Crystal & Symmetry & Case & Theory & Remark & γ_surf [J/m^2] & measured \\
\hline
α-quartz GeO2 & - & (0001) face, film 9.4 angstroms in thickness & LDA & - & 1.2 & - \\
cubic Ga3Li & Pm-3m & (111) face, film 4.6 angstroms in thickness & PBE & - & 0.5 & - \\
bcc Fe & Im-3m & (110) face, film 22.0 angstroms in thickness & optB88-vdW & doubtful: it includes the strain energy of another functional's geometry & 2.8 & Fe (α (bcc), Im-3m): mean surface energy = 2.2 J/m² \\
AgInGe2O6 & R-3 & (11-20) surface, 5.2 Å film & MACE-MPA-0 (machine-learned potential) & - & 0.4 & - \\